Simulation summary

We ran LAK on r²SCAN geometries on a Zn atom (bonded to 5 O; 2.57 Å from the defect) at interstitial H (charge +1; as a hydroxyl; nearest metals In at 2.5 Å, In at 2.5 Å, Zn at 2.6 Å, In at 2.7 Å and In at 2.7 Å) in reduced-density amorphous InGaZnO$_4$ (ρ = 4.75 g cm⁻³) (remark: such values missed their lab check; a learned potential made the glass) and found that its quadrupole coupling C_Q of ⁶⁷Zn is 21.9 MHz. We ran r²SCAN on a Zn atom (bonded to 4 O at 1.91 to 2.12 Å) in a-GaZnO (Ga:Zn = 1:5) (no defects, quench #2) (remark: such values missed their lab check; a learned potential made the glass) and found that its quadrupole coupling C_Q of ⁶⁷Zn is -23.4 MHz and its field-gradient asymmetry η is 0.83. When a Zn atom (bonded to 4 O; 3.76 Å from the defect) at an O vacancy holding two H (charge 0; as two H on metals; the missing O was bonded to 3 In; nearest metals In at 2.0 Å, In at 2.3 Å, In at 2.8 Å, Zn at 3.5 Å and Zn at 3.6 Å) in a-InZnO (In:Zn = 1:5) is calculated with r²SCAN (remark: such values missed their lab check; a learned potential made the glass), the quadrupole coupling C_Q of ⁶⁷Zn is -20.1 MHz and the field-gradient asymmetry η is 0.36. When a Zn atom (bonded to 4 O; 3.52 Å from the defect) at interstitial H (charge -1; as H on metal; nearest metals Zn at 1.6 Å, Zn at 1.9 Å, Zn at 2.6 Å, Ga at 2.8 Å and Zn at 3.2 Å) in a-In–Ga–Zn–O with cation ratio In:Ga:Zn = 1:1:2 is calculated with HSE06 on r²SCAN geometries (remark: such values missed their lab check; a learned potential made the glass; usually not the lowest form at this charge), the quadrupole coupling C_Q of ⁶⁷Zn is 26.6 MHz. We ran LAK on r²SCAN geometries on a Zn atom (bonded to 4 O; 3.21 Å from the defect) at an O vacancy (charge 0; the missing O was bonded to 1 In and 2 Ga; nearest metals Ga at 1.6 Å, Ga at 1.6 Å, In at 2.1 Å, Zn at 3.2 Å and In at 3.2 Å) in a-In–Ga–Zn–O with cation ratio In:Ga:Zn = 2:1:1 (remark: such values missed their lab check; a learned potential made the glass; the sign means little, as η is near 1) and found that its quadrupole coupling C_Q of ⁶⁷Zn is -26.5 MHz. When a Zn atom (bonded to 4 O at 1.92 to 2.11 Å) in a-In–Ga–Zn–O with cation ratio In:Ga:Zn = 4:2:3 (no defects, quench #4) is calculated with r²SCAN with semicore states (remark: such values missed their lab check; a learned potential made the glass), the quadrupole coupling C_Q of ⁶⁷Zn is -25.4 MHz. We ran LAK on r²SCAN geometries on a Zn atom (bonded to 4 O; 3.08 Å from the defect) at an O vacancy holding one H (charge -1; as H on metal; the missing O was bonded to 2 In and 1 Zn; nearest metals In at 1.9 Å, Zn at 2.1 Å, In at 2.2 Å, In at 3.2 Å and Zn at 3.6 Å) in a-InZnO (In:Zn = 1:1) (remark: such values missed their lab check; a learned potential made the glass; the structure isn't a minimum in HSE06; it may ionize in a larger cell; metals trap two of the electrons, and in HSE06 such forms are almost never as stable as charge +1) and found that its quadrupole coupling C_Q of ⁶⁷Zn is 17.3 MHz. We ran HSE06 on r²SCAN geometries on a Zn atom (neighbours O at 1.84, 1.86 and 2.16 Å; nearest metal Ga at 2.82 Å; 2.75 Å from the defect) at an O vacancy (charge +2; the missing O was bonded to 2 In and 2 Zn; nearest metals In at 2.0 Å, In at 2.2 Å, Zn at 2.7 Å, Zn at 3.2 Å and Zn at 3.7 Å) in a-In–Ga–Zn–O with cation ratio In:Ga:Zn = 1:3:2 (remark: such values missed their lab check; a learned potential made the glass) and found that its quadrupole coupling C_Q of ⁶⁷Zn is -52.8 MHz and its field-gradient asymmetry η is 0.55.